Calculated properties

| compound | symmetry | system | functional | substitution energy E_sub [eV] |
|---|---|---|---|---|
| Pd₃Au₂Cu₃ | #47 | substitutional platinum on the palladium site (site 2 of 3), 1/12 substitution | GGA-PBEsol | 0.11 |
| HgZnSeTe | P-4m2 | Au substituting for Zn (next to 4 Se), 1 in 8 | SevenNet-0 (machine-learned potential) | 1.20 |